Calculated properties

Pt2NiPdGe2Si2 (Pm, monoclinic) ((1+1) SL) was studied in AM05, where its density of states within about 0.4 eV of the Fermi level equals 0.293 states/eV per atom.

Within DFT (LDA), FeCoNi2B4 (iron cobalt nickel boride) (Pmm2, orthorhombic) ((1+1) SL) is found to have a density of states within about 0.4 eV of the Fermi level of 0.500 states/eV per atom, a spin polarisation near the Fermi level of -5.55 % and a largest spin moment on one atom of 0.636 μB.